When KS3Sn (P-1) is calculated with r2SCAN+rVV10, the magnetic moment per atom is 0.00 Bohr magnetons per atom.
We ran r2SCAN+U on MgO10V4 (Amm2) and found that its magnetic moment per atom is 0.00 Bohr magnetons per atom.
We ran r²SCAN on Ba4SrO5 (R-3m) and found that its magnetic moment per atom is 0.00 Bohr magnetons per atom.
We ran PBEsol on GeNdTi (P4/nmm) (remark: 4f moments left out; the magnetic order is undecided) and found that its magnetic moment per atom is 0.03 Bohr magnetons per atom.
We ran r²SCAN on O3-NaScO2 (R-3m) and found that its magnetic moment per atom is 0.00 Bohr magnetons per atom.
We ran r²SCAN on Fe5Ga3Ge2 (Cmcm) and found that its magnetic moment per atom is 0.00 Bohr magnetons per atom.
When Fe7O8 (P-1) is calculated with r2SCAN+U, the magnetic moment per atom is 0.27 Bohr magnetons per atom.
We ran r²SCAN on laurite (RuS2) and found that its magnetic moment per atom is 0.00 Bohr magnetons per atom.
When PdY3 (Pnma) is calculated with r²SCAN, the magnetic moment per atom is 0.18 Bohr magnetons per atom.
We ran r²SCAN on pyrochlore Lu2O7Sn2 and found that its magnetic moment per atom is 0.00 Bohr magnetons per atom.
We ran r²SCAN on HfN6Ta3 (P2_1/m) and found that its magnetic moment per atom is 0.00 Bohr magnetons per atom.
We ran r²SCAN on MnFeGa (P3m1) and found that its magnetic moment per atom is 1.99 Bohr magnetons per atom.
When GeIrY (Pnma) is calculated with r²SCAN, the magnetic moment per atom is 0.00 Bohr magnetons per atom.
We ran SCAN on IrMn5 (Cmmm) (remark: the magnetic order is undecided) and found that its magnetic moment per atom is 0.48 Bohr magnetons per atom.
When Ga2Ta3 (P4/mbm) is calculated with r²SCAN, the magnetic moment per atom is 0.00 Bohr magnetons per atom.
When perovskite ErO3Sc is calculated with HSE06 (remark: 4f moments left out), the magnetic moment per atom is 0.00 Bohr magnetons per atom.